Computed values

crystal; system; functional; remark; initial-state contribution to the In 1s binding energy shift from the average over In atoms in the defect-free film [eV]; initial-state In 1s core-level binding energy shift relative to the same atom in the defect-free structure [eV]
amorphous InGaZnO4 of low density (4.75 g/cm³); "In atom (bonded to 6 O; 3.94 Å from the defect) at an O vacancy (charge 0; the missing O was bonded to 3 In; nearest metals In at 1.8 Å, In at 1.9 Å, In at 2.3 Å, Ga at 3.2 Å and Zn at 3.6 Å)"; DFT (r2SCAN); "not checked against measurements; a learned potential made the glass; with the core hole its sign may differ"; -0.26; 0.03
amorphous In-Ga oxide (In:Ga = 1:1); "In atom (with a share of the trapped electrons; neighbours O at 2.12, 2.14 and 2.16 Å; H at 2.11 Å; nearest metal In at 2.83 Å; 2.11 Å from the defect) at an O vacancy holding one H (charge -1; as H on metal; the missing O was bonded to 2 In and 1 Ga; nearest metals Ga at 1.7 Å, In at 2.3 Å, In at 2.4 Å, Ga at 3.1 Å and In at 3.2 Å)"; DFT (r2SCAN); "not checked against measurements; a learned potential made the glass; metals trap two of the electrons, and in HSE06 such forms are almost never as stable as charge +1; without the cell's charged background, about 0.2 eV higher per unit of positive charge; with the core hole its sign may differ"; 0.46; 0.61
amorphous mixed oxide of indium, gallium and zinc in the atomic proportions 1:1:2; "In atom (with a share of the trapped electrons; neighbours O at 2.11, 2.23, 2.24, 2.32 and 2.32 Å; nearest metal In at 2.86 Å; 3.62 Å from the defect) at an O vacancy holding one H (charge -1; as H on metal; the missing O was bonded to 1 In and 2 Zn; nearest metals Zn at 1.9 Å, Zn at 2.3 Å, Zn at 2.9 Å, In at 2.9 Å and Zn at 3.3 Å)"; DFT (r2SCAN); "not checked against measurements; a learned potential made the glass; it may ionize in a larger cell; metals trap two of the electrons, and in HSE06 such forms are almost never as stable as charge +1; includes a lasting rearrangement of the glass; without the cell's charged background, about 0.2 eV higher per unit of positive charge; with the core hole its sign may differ"; 0.01; 0.03
amorphous mixed oxide of indium, gallium and zinc in the atomic proportions 2:1:1; "In atom (neighbours O at 2.04, 2.08, 2.10 and 2.34 Å; H at 1.88 Å; nearest metal Ga at 3.14 Å; 1.88 Å from the defect) at an O vacancy holding two H (charge +2; as one H on metal and a hydroxyl; the missing O was bonded to 4 In; nearest metals In at 2.0 Å, In at 2.3 Å, In at 2.4 Å, In at 2.7 Å and In at 3.6 Å)"; DFT (r2SCAN); "not checked against measurements; a learned potential made the glass; without the cell's charged background, about 0.2 eV higher per unit of positive charge; with the core hole its sign may differ"; 0.31; 0.45
indium gallium oxide (amorphous, 3 In per 1 Ga); "In atom (bonded to 5 O; 2.45 Å from the defect) at interstitial H (charge +1; as a hydroxyl; nearest metals In at 2.5 Å, In at 2.6 Å, In at 2.8 Å, In at 2.9 Å and In at 2.9 Å)"; DFT (r2SCAN); "not checked against measurements; a learned potential made the glass; without the cell's charged background, about 0.2 eV higher per unit of positive charge; with the core hole its sign may differ"; 0.06; 0.38
amorphous In-Ga-Zn oxide (In:Ga:Zn = 4:1:1); "In atom (bonded to 5 O; 2.92 Å from the defect) at an O vacancy holding two H (charge +2; as one H on metal and a hydroxyl; the missing O was bonded to 3 In and 1 Ga; nearest metals In at 2.2 Å, In at 2.2 Å, In at 2.3 Å, Ga at 2.4 Å and In at 3.1 Å)"; DFT (r2SCAN); "not checked against measurements; a learned potential made the glass; without the cell's charged background, about 0.2 eV higher per unit of positive charge; with the core hole its sign may differ"; -0.04; 0.12
amorphous mixed oxide of indium, gallium and zinc in the atomic proportions 2:1:2; "In atom (bonded to 5 O and 1 H; to 6 O without the defect; 2.24 Å from the defect) at an O vacancy holding one H (charge +1; as H on metal; the missing O was bonded to 2 In and 2 Zn; nearest metals Zn at 1.8 Å, Zn at 1.9 Å, In at 2.2 Å, In at 2.6 Å and Ga at 3.4 Å)"; DFT (r2SCAN); "not checked against measurements; a learned potential made the glass; without the cell's charged background, about 0.2 eV higher per unit of positive charge; with the core hole its sign may differ"; 0.41; 0.47
indium zinc oxide (amorphous, 1 In per 1 Zn); "In atom (bonded to 6 O; 3.64 Å from the defect) at an O vacancy holding one H (charge +1; as H on metal; the missing O was bonded to 1 In and 3 Zn; nearest metals Zn at 1.9 Å, Zn at 2.0 Å, Zn at 2.1 Å, Zn at 2.7 Å and In at 3.0 Å)"; DFT (r2SCAN); "not checked against measurements; a learned potential made the glass; includes a lasting rearrangement of the glass; without the cell's charged background, about 0.2 eV higher per unit of positive charge; with the core hole its sign may differ"; -0.27; -0.18
amorphous-phase In2O3; "In atom (bonded to 5 O; 2.37 Å from the defect) at an O vacancy holding one H (charge +1; as H on metal; the missing O was bonded to 3 In; nearest metals In at 1.6 Å, In at 2.2 Å, In at 2.4 Å, In at 3.1 Å and In at 3.8 Å)"; DFT (r2SCAN); "not checked against measurements; a learned potential made the glass; includes a lasting rearrangement of the glass; without the cell's charged background, about 0.2 eV higher per unit of positive charge; with the core hole its sign may differ"; -0.20; 0.04
amorphous mixed oxide of indium, gallium and zinc in the atomic proportions 1:2:1; "In atom (bonded to 6 O; 2.46 Å from the defect) at interstitial H (charge -1; as a hydroxyl; nearest metals Ga at 2.3 Å, In at 2.5 Å, Ga at 2.6 Å, In at 2.8 Å and Ga at 2.9 Å)"; DFT (r2SCAN); "not checked against measurements; a learned potential made the glass; it may ionize in a larger cell; metals trap two of the electrons, and in HSE06 such forms are almost never as stable as charge +1; includes a lasting rearrangement of the glass; without the cell's charged background, about 0.2 eV higher per unit of positive charge; with the core hole its sign may differ"; 0.07; -0.18
amorphous mixed oxide of indium, gallium and zinc in the atomic proportions 3:1:1; "In atom (bonded to 5 O; 3.97 Å from the defect) at an O vacancy holding one H (charge -1; as H on metal; the missing O was bonded to 3 In and 1 Ga; nearest metals Ga at 1.4 Å, In at 2.0 Å, In at 2.5 Å, In at 3.6 Å and Ga at 3.9 Å)"; DFT (r2SCAN); "not checked against measurements; a learned potential made the glass; metals trap two of the electrons, and in HSE06 such forms are almost never as stable as charge +1; without the cell's charged background, about 0.2 eV higher per unit of positive charge; with the core hole its sign may differ"; 0.10; -0.04
amorphous mixed oxide of indium, gallium and zinc in the atomic proportions 5:1:3; "In atom (bonded to 5 O; to 6 O without the defect; 2.49 Å from the defect) at an O vacancy holding one H (charge +1; as H on metal; the missing O was bonded to 2 In, 1 Ga and 1 Zn; nearest metals Ga at 2.0 Å, In at 2.3 Å, In at 2.5 Å, Zn at 2.5 Å and In at 3.4 Å)"; DFT (r2SCAN); "not checked against measurements; a learned potential made the glass; without the cell's charged background, about 0.2 eV higher per unit of positive charge; with the core hole its sign may differ"; 0.59; 0.39